First-principles data

Task: estimate the a learned potential (on structures that it relaxed and DFT didn't) result for SOD-ZnO (ion: O, by: vacancy, directions: 3).
Answer: 3D percolation barrier for oxygen vacancy hopping, computed with a machine-learning force field (MLFF) 1.42 eV

Task: estimate the a learned potential (on structures that it relaxed and DFT didn't) result for Ba4Ce3HfO12 (R-3c) (ion: O, by: vacancy, directions: 3).
Answer: 3D percolation barrier for oxygen vacancy hopping, computed with a machine-learning force field (MLFF) 1.03 eV

Task: estimate the a learned potential (on structures that it relaxed and DFT didn't) result for PbNb2O6 (R3m) (ion: O, by: vacancy, directions: 3).
Answer: 3D percolation barrier for oxygen vacancy hopping, computed with a machine-learning force field (MLFF) 0.56 eV

Task: estimate the a learned potential (on structures that it relaxed and DFT didn't) result for CuNbO3 (R3c) (ion: O, by: vacancy, directions: 3).
Answer: 3D percolation barrier for oxygen vacancy hopping, computed with a machine-learning force field (MLFF) 0.63 eV